Simulation summary

HSE06 hybrid DFT gives PtSiS (No. 29) (temperature: 300) a lattice thermal conductivity (LTC) along the highest-LTC direction, HSE06-BTE, 300 K of 48.02 W/(m K), a direction-averaged LTC in the isotopically pure limit at 300 K (phonon BTE at the HSE06 level) of 41.85 W/(m K), a HSE06-BTE ratio of four-phonon to total scattering for heat-conducting modes at T = 300 K of 3.5 %, a thermal-conductivity-weighted median phonon mean free path at 300 K from HSE06 BTE calculations of 232.3 nm, a lattice contribution to the a-axis thermal conductivity at 300 K (HSE06 + BTE) of 42.58 W/(m K) and a κ_ph,b (300 K, HSE06 BTE) of 31.42 W/(m K).
HSE06 hybrid DFT predicts that CrRuB2O6 (No. 148) (temperature: 300) (remark: without scattering by spins) has a lattice thermal conductivity (LTC) along the highest-LTC direction, HSE06-BTE, 300 K of 48.03 W/(m K), a direction-averaged LTC in the isotopically pure limit at 300 K (phonon BTE at the HSE06 level) of 47.01 W/(m K), a lattice contribution to the a-axis thermal conductivity at 300 K (HSE06 + BTE) of 48.03 W/(m K), a κ_ph,b (300 K, HSE06 BTE) of 48.03 W/(m K) and a c-axis κ_l at T = 300 K obtained by solving the BTE at the HSE06 level of 38.76 W/(m K).
HSE06 hybrid DFT gives vanadium monoxide (No. 59) (temperature: 300) (remark: without scattering by spins) a lattice thermal conductivity (LTC) along the highest-LTC direction, HSE06-BTE, 300 K of 65.05 W/(m K), a direction-averaged LTC in the isotopically pure limit at 300 K (phonon BTE at the HSE06 level) of 55.02 W/(m K), a lattice contribution to the a-axis thermal conductivity at 300 K (HSE06 + BTE) of 65.05 W/(m K), a κ_ph,b (300 K, HSE06 BTE) of 53.36 W/(m K) and a c-axis κ_l at T = 300 K obtained by solving the BTE at the HSE06 level of 46.56 W/(m K).
HSE06 hybrid DFT gives Co3HoO6 (No. 12) (temperature: 300) a lattice thermal conductivity (LTC) along the highest-LTC direction, HSE06-BTE, 300 K of 45.66 W/(m K), a direction-averaged LTC in the isotopically pure limit at 300 K (phonon BTE at the HSE06 level) of 31.98 W/(m K), a HSE06-BTE ratio of four-phonon to total scattering for heat-conducting modes at T = 300 K of 3.3 %, a thermal-conductivity-weighted median phonon mean free path at 300 K from HSE06 BTE calculations of 36.2 nm, a lattice contribution to the a-axis thermal conductivity at 300 K (HSE06 + BTE) of 45.65 W/(m K) and a κ_ph,b (300 K, HSE06 BTE) of 36.64 W/(m K).